- Al3P2Sb (I-4m2, tetragonal), ε_[001] = -1%, uniaxial: PBEsol volume per atom 23 Å3/atom
- RhSn2 (I4/mcm, tetragonal): HSE12s D(E) averaged from about 0.2 eV below to about 0.2 eV above EF 0.306 states/eV per atom
- LiMoOsAl (F-43m), -1.2% biaxial strain in the (001) plane: r2SCAN+SOC volume per atom 14 Å3/atom
- HfCrSi2C4 (P3m1, trigonal): vdW-DF-cx formation energy 0.1 eV atom⁻¹
- VTa4HfC6 (P-3m1, trigonal): r²SCAN ρ 12.93 g/cm3, average nearest-neighbor distance 2.208 angstrom, unit-cell edge length a 3.148 angstrom, lattice parameter c 15.34 angstrom, avg. NN distance at the Hf site (6 neighbors) 2.284 angstrom
- Ga4P2AsSb (I-42m, tetragonal): rVV10 (remark: doubtful: it includes the strain energy of another functional's geometry) formation energy -0.3 eV atom⁻¹
- In2NAs (P3m1, trigonal), biaxially strained by +3% in the (10-10) plane, cell otherwise fixed: LDA theoretical E_gap 0.0 eV
- W2IrCo (Pmmm, orthorhombic): PBEsol ν (Hill average) 0.308, longitudinal sound velocity vl (polycrystalline) 5.343 km/s, transverse sound velocity vt of the polycrystalline aggregate 2.817 km/s, Debye temperature from elastic constants 390.7 K
- C2ZnN2S2 (P21/c): HSE06+D3(BJ) theoretical smallest direct gap 4.353 eV
- CsKO2Cl (Cm, monoclinic): SevenNet-0 (machine-learned potential) lowest zone-center optical phonon frequency (negative if imaginary) 62.15 1/cm
- Zr3Au2Cd (P4/mmm, tetragonal): r²SCAN D(E) averaged from about 0.2 eV below to about 0.2 eV above EF 0.984 states/eV per atom, intraband plasma frequency ωp (isotropic average) 5.855 eV, basal-plane Drude plasma energy ħω_p 6.356 eV, c-axis unscreened plasma energy 4.696 eV, ρ × λ (directional average) 7.958 10⁻¹⁶ Ω m², basal-plane ρλ 6.657 10⁻¹⁶ Ω m²
- PtNiSe4 (P2/m): r2SCAN+D3(BJ) (remark: without LO-TO splitting) maximum zone-center phonon frequency (no LO-TO splitting) 268 1/cm
- Ag2Au (Cmcm, orthorhombic), lattice fixed to that of Ag2In: r²SCAN D(E) averaged from about 0.2 eV below to about 0.2 eV above EF 0.277 states/eV per atom, intraband plasma frequency ωp (isotropic average) 7.741 eV, ρ × λ (directional average) 10.42 10⁻¹⁶ Ω m²
- MgTiRhTl (F-43m): PET-OMAD-S (machine-learned potential) incompressibility 124 GPa
- CaAuRuSi2 (I-4m2, tetragonal): HISS volume per atom 17 Å3/atom
- Zr2PdN (R-3m, rhombohedral), lattice fixed to that of Ti2PdN: PBEsol D(E) averaged from about 0.2 eV below to about 0.2 eV above EF 0.519 states/eV per atom, average vF 4.238 10⁵ m/s, intraband plasma frequency ωp (isotropic average) 4.943 eV, basal-plane Drude plasma energy ħω_p 5.617 eV, ρ × λ (directional average) 9.892 10⁻¹⁶ Ω m², basal-plane ρλ 7.732 10⁻¹⁶ Ω m²